Computed values

Task: estimate the r2SCAN result for an O atom (bonded to 4 Zn; 3.33 Å from the defect) at an O vacancy holding one H (charge -1; as H on metal; the missing O was bonded to 3 In and 1 Zn; nearest metals Zn at 1.8 Å, In at 1.9 Å, Zn at 2.0 Å, In at 2.8 Å and In at 3.7 Å) in amorphous In-Zn oxide (In:Zn = 1:3) (remark: not checked against measurements; a learned potential made the glass; it may ionize in a larger cell; metals trap two of the electrons, and in HSE06 such forms are almost never as stable as charge +1; includes a lasting rearrangement of the glass; without the cell's charged background, about 0.2 eV higher per unit of positive charge; with the core hole its sign may differ).
Answer: initial-state ΔBE(O 1s) vs. the O mean in the defect-free film 0.12 eV and initial-state O 1s core-level binding energy shift relative to the same atom in the defect-free structure -0.11 eV

Q: What does r²SCAN+rVV10 give for Pca2₁ ZrO₂ with Sc on 3.12% and V on 3.12% of the cation sites (stress-free cell, one SQS of composition Zr₃₀ScVO₆₄, uniform +P to -P reversal, polar ↔ spacer layers) (remark: not checked against measurements)?
A: The ferroelectric switching barrier is 28.5 meV per formula unit, the ΔE between final and initial polarization states, E_final − E_initial, with dopants kept on their original sites is -1.0 meV per formula unit and the half of the polarisation reversal 2P_s along the c-axis is 48.9 μC cm⁻².

Q: What does r2SCAN give for zirconium(IV) carbide [Fm3̄m, No. 225] (under [100] uniaxial tensile stress) (remark: past the first instability in r2SCAN)?
A: The true tensile stress at 25% strain is 30.1 GPa and the true tensile stress at 27.5% strain is 29.4 GPa.

Q: What does HISS give for the carbon interstitial (C_i) in the vicinity of the SiO₂–4H-SiC(11̄00) interface (5.1 Å deep in a-SiO₂ from interface 2, coordination 1 O + 1 Si (q = +2), 1 O + 2 Si (q = -2)) (remark: one site in one model; includes a wider rearrangement of the stack; its depth differs with its charge; the same calculation in HSE06 missed its lab check)?
A: The Hubbard U of the defect level, U_eff, with q = 0 as the middle charge state is 2.39 eV and the Hubbard U of the defect level, U_eff, with q = -1 as the middle charge state is 1.10 eV.

Q: What does RPBE//r²SCAN+rVV10 give for the removal of one surface atom as SiCl2(g) on initially bare Si(111), with adatoms and rest atoms (2×2), after adsorbing 10.4 Cl per nm² (1.53 nm² cell) (remark: not checked against measurements; a rebuilt layer, which a real surface needn't reach; an upper bound)?
A: The minimum removal energy over the sites sampled, any ligands coming from the surface is 0.90 eV.

Task: estimate the PBE0-D3(BJ)/SMD//B3LYP-D4 with no outer waters result for the aqueous conversion of [Hg(C3H4N2)2(H2O)2]²⁺ (distorted seesaw, singlet, ligand bound by 2 ring N, protonated at ring N ×2) to [Hg(C3H4N2)2]²⁺ (linear, singlet, ligand bound by 2 ring N, protonated at ring N ×2) (balanced by liquid water; ligand, in any protonation state: pyrazole) (remark: not checked against measurements).
Answer: standard-state Gibbs free energy change (25 °C) 7.6 kJ/mol

Task: estimate the ωB97M-V//ωB97X-D3(BJ) result for the bimolecular oxidative-addition reaction between Ru(CH₂CHCH₂)₂(g) and CH₄(g) producing RuH(CH₂CHCH₂)₂(CH₃)(g) (remark: this method missed its lab check on transition metals' reaction enthalpies; a species has a lower, rearranged form).
Answer: 298 K reaction enthalpy -4.7 kJ/mol, ΔG_rxn (100 °C, 1 bar) 51.1 kJ/mol, ΔG_rxn (200 °C, 1 bar) 66.0 kJ/mol, ΔG_rxn (300 °C, 1 bar) 80.6 kJ/mol and ΔG_rxn (400 °C, 1 bar) 95.0 kJ/mol

Q: What does r²SCAN on HSE06 geometries give for the Tc_Zr defect in baddeleyite (zirconium(IV) oxide) (charge +2, spin 1/2, about C1 symmetry, nucleus: Tc with 7 O at 1.81 to 2.34 Å, part of the defect and with the most spin) (remark: not checked against measurements)?
A: The C_Q(⁹⁹Tc) is 60.8 MHz.

Task: estimate the r²SCAN+rVV10 result for polar orthorhombic (Pca21) Hf0.5Zr0.5O2 with N on 3.12% of the anion sites and F on 3.12% of the anion sites (stress-free, one quasi-random Hf16Zr16O60N2F2 cell, uniform polarization reversal with the polar and spacer layers swapping roles) (remark: not checked against measurements).
Answer: ferroelectric switching barrier 77.5 meV per formula unit, ΔE between final and initial polarization states, E_final − E_initial, with dopants kept on their original sites 48.9 meV per formula unit and half of the polarisation reversal 2P_s along the c-axis 49.8 μC cm⁻²

Task: estimate the RPBE result for Ge at the Ru(0001)/TiN(111) coincidence interface with N-terminated TiN (A = 1.01 nm² per solute, coincidence lattice of 16:13 surface meshes, azimuthal rotation 13.9°, TiN strained by 0.3% and 0.3%) (remark: the same calculation in r2SCAN missed its lab check; an idealized interface, with no sites tried inside the TiN).
Answer: free-surface minus interface segregation energy per solute atom (Rice-Wang, negative = embrittling), with the solute on the Ru fracture surface -1.21 eV

Task: estimate the r²SCAN on HSE06 geometries result for substitutional potassium on the zinc site in wurtzite zinc(II) oxide (charge 0, spin 1/2, about Cs symmetry, nucleus: Zn with 4 O at 1.96 to 1.99 Å, 3.34 Å from the atom with the most spin, mean of 2 alike) (remark: the isotropic part lacks core polarization).
Answer: isotropic part of the zinc-67 hyperfine coupling -2.66 MHz and b(⁶⁷Zn) (hyperfine convention A∥ = a + 2b) -0.24 MHz

Q: What does HSE06 give for the C_O defect in α-aluminum(III) oxide (net magnetization 0 μB (q = +4), 1 μB (q = +3)) (remark: it has rearranged away from the named sites; the same atoms are lower as another defect; an unsure charge correction)?
A: The transition level (4+/3+) above E_v is 1.49 eV and the transition level (4+/3+) below E_c is 6.62 eV.

Q: What does PBEsol give for the band of the N-H stretch of weakly hydrogen-bonded NH bonded to Hf and Si (one mode per cell) at the reacting site after the step N-Hf(NH2)(NEtMe)2* + NH3 → N-Hf(NH2)2(NEtMe)* + HNEtMe (earlier: Hf(NEtMe)4 binds at N-H and loses NEtMe as HNEtMe, then NH3 replaces the grafted group's NEtMe with NH2, releasing HNEtMe) on β-Si₃N₄(0001) (NH₂: 6.0 nm⁻², NH: 6.0 nm⁻²) (1.5 nm² surface cell) (remark: the product may have lower forms)?
A: The avg. bond length (stretching bonds) is 1.025 Å.

Q: What does optB88-vdW on rev-vdW-DF2 geometries give for an ordered monolayer of the thiol C10H5F17S (R-SH → RS* + ½ H2, R = 1H,1H,2H,2H-perfluorodecyl) on clean NiAl(110) (remark: this kind of calculation missed its lab check)?
A: The optimal packing density among 2.47, 2.89 and 3.46 (lowest energy per molecule) is 2.89 molecules/nm².

Q: What does r²SCAN on r²SCAN+rVV10 geometries give for the reaction Si-O + H2S → Si-SH + H-O of one molecule with one Si-O bond in a-SiOCN (11 at.% H, Si₄₀O₄₀N₁₈C₁₀H₁₄ supercell) (one site chosen for a low-lying TS, d(Si–O) = 1.63 Å, ∠Si–O–Si = 156°, 4 O on the attacked Si, 2 Si on the leaving O) (remark: barely checked against measurements; the glass is a bond-switching model; probably about 0.2 eV too low, to judge by coupled cluster on molecules)?
A: The transition-state energy relative to the gas-phase molecule and pristine glass is 1.32 eV and the barrier height from the molecule's lowest-energy configuration adjacent to the bond is 1.57 eV.

Task: estimate the r²SCAN on r²SCAN+rVV10 geometries result for a Si atom (bonded to 4 F, and to O of the surface) of intact adsorbed SiF4 on aminated monoclinic HfO2(001), with 3.8 bridging NH2 and 3.8 bridging OH per nm² (coverage 0.95 per nm²) (remark: the surface is metastable, as it has a lower form).
Answer: ground-state Bader charge of Si 3.27 e, Si Bader charge (core-hole state, incl. hole charge) 3.51 e and adsorbate's uptake of Bader electrons in response to core ionisation (overstates the charge transfer) 0.32

Q: What does optB88-vdW//rev-vdW-DF2 give for the reaction Ti(CH3CH(CH3)O)(CH3C(CH3)O)* → Ti(CH3CH(CH3)O)* + CH3C(CH3)O* on Si/Ti-terminated Ti5Si3(0001) (remark: this method puts whole depositions too far uphill; the program warned about an electronic state)?
A: The reaction energy at infinite separation of the adsorbed species is 0.12 eV.

Q: What does PBEsol on HSE06 geometries give for the V_O-N_O complex in rock-salt magnesium monoxide (charge 0, spin 1/2, about C2v symmetry, nucleus: O with 6 Mg at 2.09 to 2.13 Å, 2.09 Å from the atom with the most spin, mean of 4 alike)?
A: The ¹⁷O isotropic hyperfine coupling constant is -16.6 MHz, the ¹⁷O anisotropic hfi parameter (A∥ − a)/2 is -2.88 MHz, the ¹⁷O C_Q is -0.54 MHz and the local spin population from Voronoi analysis is 0.021 electrons.

Q: What does r²SCAN+rVV10 give for Re4 cluster adsorbed on clean ZrN(100) (most stable flat-lying geometry)?
A: The minimum Re–Re distance within the cluster is 2.40 Å, the shortest distance to a surface N atom is 2.04 Å, the net atomic charge summed over the cluster, Bader method is -0.94 e, the m_s of the cluster (Hirshfeld, net) is 0.0 μB and the adhesion energy of the cluster to the support, without cluster relaxation energy (positive = attractive) is 11.88 eV.

Q: What does r2SCAN give for an extra Zr atom in amorphous Ti35Al15N50 (relaxed from the largest voids, mean over sites) (remark: a learned potential made the glass)?
A: The Zr Bader charge at the local minimum is 2.02 e, the volume assigned to zirconium at rest by Bader partitioning of the charge density is 12.5 Å3, the atomic magnetic moment of Zr at a local energy minimum is 0 μB and the shortest Zr–X distance (X = any atom), relaxed geometry is 2.14 Å.

Task: estimate the r2SCAN result for N diffusion along the coincidence interface of Rh(111) with N-terminated WC-type TaN(0001) (16:13 coincidence cell, rotation angle 13.9°, TaN strained by 1.5% and 1.5%) (remark: this method missed its lab check; an idealized interface).
Answer: relative energy of substitutional N, referenced to the most stable N state there 0.03 eV and energy of the N interstitial relative to the lowest-energy N configuration there 0.00 eV

Task: estimate the r2SCAN result for Zn segregated at the Σ9 (114)[11̄0] symmetric tilt grain boundary in bcc W (on the most open W site of the GB, 1 solute/0.85 nm²) (remark: this method missed its lab check).
Answer: segregation energy relative to a substitutional site in bulk W (negative = favorable segregation) -0.63 eV

Q: What does r²SCAN ΔSCF give for an O atom (neighbours In at 2.18 Å (which has 5 O), In at 2.26 Å (6 O), In at 2.28 Å (6 O), In at 2.32 Å (5 O); 2.53 Å from the defect) at an O vacancy (charge +2; the missing O was bonded to 4 In; nearest metals In at 2.3 Å, In at 2.4 Å, In at 2.6 Å, In at 2.7 Å and Ga at 3.3 Å) in amorphous In-Ga-Zn oxide (In:Ga:Zn = 3:2:1) (remark: not checked against measurements; a learned potential made the glass; the structure isn't a minimum in HSE06; without the cell's charged background, about 0.2 eV higher per unit of positive charge)?
A: The O 1s binding energy relative to the average for oxygen in the defect-free film is -0.25 eV.

Task: estimate the transition-state theory on HSE06-D3(BJ)//r²SCAN+rVV10 with a ωB97M-V cluster correction result for the reaction O-SiH3* + HCOOH → O-SiH2(O2CH)* + H2 (co-reactant's ligand exchange; following O-H* + SiH3(NiPr2) → O-SiH3* + HNiPr2; the grafted Si is bonded to one O of the surface) on α-cristobalite SiO2(101) with 4.9 single silanols per nm² (1.63 nm² cell) (remark: r2SCAN+rVV10 missed its lab check on barriers).
Answer: lg(k/s⁻¹) for passage over the barrier from the adsorbed state at 300 °C -1.0 and lg(k/s⁻¹) for passage over the barrier from the adsorbed state at 400 °C 0.8

Q: What does r2SCAN give for the C_S-C_S complex in molybdenite (moly disulfide) [P6₃/mmc, No. 194] (2H polytype, at the measured lattice, charge 0, D3h symmetry, local vibrational mode: the 2nd highest of 5, shared by the defect's C and C, 2-fold degenerate)?
A: The harmonic vibrational frequency shift on substituting ¹³C for both ¹²C atoms of the defect is -24.7 cm⁻¹.

Q: What does r2SCAN give for the Liᵢ-Fe_Ga complex in hexagonal gallium mononitride (charge 0, Cs symmetry, local vibrational mode: the 2nd highest of 6, mostly of atoms other than the defect's Li) (remark: may lie within the host's longitudinal optical band)?
A: The harmonic isotope shift for ⁷Li → ⁶Li substitution at the defect Li site is 5.6 cm⁻¹.

Task: estimate the r2SCAN result for interstitial O at the coincidence interface of tetragonal MoSi2(110) with O-terminated α-quartz SiO2(0001) (A = 1.59 nm² per solute, coincidence lattice of 9:7 surface meshes, azimuthal rotation 19°, SiO₂ strained by 4.4% and 4%) (remark: not checked against measurements; an idealized interface, with no sites tried inside the SiO2; the partner has distorted).
Answer: segregation energy for the energetically preferred site, interstitial solute in bulk MoSi₂ as reference (negative = stable segregation) -4.90 eV

Task: estimate the binary-encounter-Bethe (BEB) theory on G0W0 levels//ωB97X-D3(BJ) result for gaseous Ti(GeH3)(NMe2)3 (name: tris(dimethylamido)(germyl)titanium) (remark: not checked against measurements).
Answer: maximum total ionisation cross section by electron impact 35.7 Å² and electron kinetic energy at the ionisation cross-section peak (E_peak) 70 eV

Q: What does r2SCAN give for O diffusion along the Σ19 (331)[1-10] symmetric tilt grain boundary in fcc Cu (remark: this method missed its lab check)?
A: The relative energy of substitutional O, referenced to the most stable O state there is 0.43 eV and the energy of the O interstitial relative to the lowest-energy O configuration there is 0.00 eV.

Task: estimate the HSE06 result for an As vacancy near the interface of pseudomorphic Al0.25Ga0.75As on GaAs(001) (9.2 Å into the GaAs from interface 1, at a site bonded to 4 Ga) (remark: one site in one model).
Answer: net spin magnetic moment in charge state +3 0.00 μB and minimum Ga–Ga distance across the vacancy (q = +3) 4.85 Å

Q: What does r²SCAN+rVV10 give for selenium-substituted Zn₀.₆₇Mg₀.₃₃O in the wurtzite structure at an anion-site concentration of 8.33% (zero stress, one Zn₃₂Mg₁₆O₄₄Se₄ SQS supercell, coherent switching path through the planar layered-hexagonal structure) (remark: not checked against measurements)?
A: The ferroelectric switching barrier is 107.1 meV per formula unit, the ΔE between final and initial polarization states, E_final − E_initial, with dopants kept on their original sites is 7.3 meV per formula unit and the half of the polarisation reversal 2P_s along the c-axis is 78.8 μC cm⁻².

Task: estimate the DD-PBE0 on HSE06 geometries result for Cr on Sn's site in rutile SnO2 [P42/mnm] (charge +1, spin 1/2, about D2h symmetry, nucleus: Sn with 6 O at 2.06 to 2.09 Å, 5.87 Å from the atom with the most spin, mean of 4 alike) (remark: the ground state is unsure; the isotropic part lacks core polarization).
Answer: isotropic ¹¹⁹Sn hyperfine coupling constant A_iso -13.5 MHz and anisotropic ¹¹⁹Sn hyperfine coupling constant b (A∥ = a + 2b) -0.34 MHz